Calculated properties

Ta3B2 in P4/mbm was studied in PBEsol + Boltzmann transport (remark: the same calculation in r2SCAN missed its lab check), where its phonon-limited electrical resistivity along a at 373 K equals 13.8 micro-ohm cm, its ρc(373 K), phonon-limited equals 8.14 micro-ohm cm and its direction-averaged phonon-limited resistivity at 373 K equals 11.2 micro-ohm cm.
ScCu2 in I4/mmm was studied in PBEsol + Boltzmann transport (remark: the same calculation in r2SCAN missed its lab check), where its phonon-limited electrical resistivity along a at 373 K equals 14.3 micro-ohm cm, its ρc(373 K), phonon-limited equals 17.5 micro-ohm cm and its direction-averaged phonon-limited resistivity at 373 K equals 15.2 micro-ohm cm.
Within RPBE + Boltzmann transport, CuS2 in Pnnm (remark: the same calculation in r2SCAN missed its lab check) is found to have a phonon-limited electrical resistivity along a at 373 K of 29.5 micro-ohm cm, a b-axis phonon-limited resistivity at 373 K of 45.2 micro-ohm cm, a ρc(373 K), phonon-limited of 41.1 micro-ohm cm and a direction-averaged phonon-limited resistivity at 373 K of 37.3 micro-ohm cm.
LuNi2Ge2 in I4/mmm was studied in RPBE + Boltzmann transport (remark: the same calculation in r2SCAN missed its lab check), where its phonon-limited electrical resistivity along a at 373 K equals 42.4 micro-ohm cm, its ρc(373 K), phonon-limited equals 21.5 micro-ohm cm and its direction-averaged phonon-limited resistivity at 373 K equals 32.0 micro-ohm cm.
hexagonal Ti5Si3 was studied in RPBE + Boltzmann transport (remark: the same calculation in r2SCAN missed its lab check), where its phonon-limited electrical resistivity along a at 373 K equals 87.5 micro-ohm cm, its ρc(373 K), phonon-limited equals 43.9 micro-ohm cm and its direction-averaged phonon-limited resistivity at 373 K equals 65.8 micro-ohm cm.
LaCu2 in P6/mmm was studied in r2SCAN with spin–orbit coupling + Boltzmann transport (remark: the same calculation in r2SCAN missed its lab check), where its phonon-limited electrical resistivity along a at 373 K equals 21.3 micro-ohm cm, its ρc(373 K), phonon-limited equals 35.6 micro-ohm cm and its direction-averaged phonon-limited resistivity at 373 K equals 24.6 micro-ohm cm.
Within PBEsol + Boltzmann transport, yuanjiangite (AuSn) (remark: the same calculation in r2SCAN missed its lab check) is found to have a phonon-limited electrical resistivity along a at 373 K of 12.2 micro-ohm cm, a ρc(373 K), phonon-limited of 17.1 micro-ohm cm and a direction-averaged phonon-limited resistivity at 373 K of 13.5 micro-ohm cm.
SrNi2Ge in P63/mmc was studied in PBEsol + Boltzmann transport (remark: the same calculation in r2SCAN missed its lab check), where its phonon-limited electrical resistivity along a at 373 K equals 9.77 micro-ohm cm, its ρc(373 K), phonon-limited equals 128 micro-ohm cm and its direction-averaged phonon-limited resistivity at 373 K equals 14.1 micro-ohm cm.